DFT results

* TiSi2 [Fddd], Fe migration by the vacancy mechanism, on Ti's site, paired with a vacancy of Ti, axes a < b < c: RPBE on r2SCAN geometries Fe magnetic moment at the saddle point 0.0 μ_B
* NiAl [Pm-3m], Fe on Ni's site at the antiphase boundary on (110), with a shift of 1/2[1-11], after sliding sideways from the ideal structure: r2SCAN magnetic moment of Fe at the site nearest the fault plane 2.06 μ_B, magnetic moment of Fe far from the fault 1.46 μ_B
* zinc oxide [No. 186], Fe_Zn at the inversion domain boundary with the IDB* structure on the (10-10) plane, net charge +1 e: r2SCAN magnetic moment of Fe at the site nearest the fault plane 4.02 μ_B, magnetic moment of Fe far from the fault 4.02 μ_B